First-principles data

| formula | symmetry | functional | result |
|---|---|---|---|
| Ba3 Pd2 Zn2 | Immm | DFT-r2SCAN | elastic constant (C44) 16.8 GPa; elastic constant (C55) 11.8 GPa; elastic constant (C66) 14.2 GPa |
| C₁₄H₁₂F₂N₆O₂S | P1̄ | r2SCAN+rVV10 | electrons per atom (filled shells, C 2p) 2.6; band centre from the valence band top (filled shells, C 2p) -4.98 eV; electrons per atom (filled shells, H 1s) 0.6; band centre from the valence band top (filled shells, H 1s) -5.49 eV; electrons per atom (filled shells, O 2p) 4.8; band centre from the valence band top (filled shells, O 2p) -3.64 eV |